Simulation summary

Ti$_{6}$Mo$_{2}$CuNi$_{3}$ (I4mm, #107) by r2SCAN meta-GGA (remark: doubtful: the cell and its end members may not have kept one structure) -> formation energy referenced to the P4/mmm phases of Ti$_{3}$MoCu$_{2}$ and Ti$_{3}$MoNi$_{2}$ 2.813 meV/atom
Ti$_{3}$MoCuNi (I4/mmm, #139) by GGA-PBEsol (remark: doubtful: the cell and its end members may not have kept one structure) -> formation energy referenced to the P4/mmm phases of Ti$_{3}$MoCu$_{2}$ and Ti$_{3}$MoNi$_{2}$ 2.837 meV/atom